Calculated properties

Within r2SCAN, ordered Ga0.8Al0.2N (space group #115) is found to have a ΔEf of -0.82 eV per atom.
BeZnGe2N4 (space group #31) was studied in a calculation of effective masses (r2SCAN on HSE06's structure, without spin-orbit coupling), where its absolute VBM offset between spin channels equals 0.00 eV.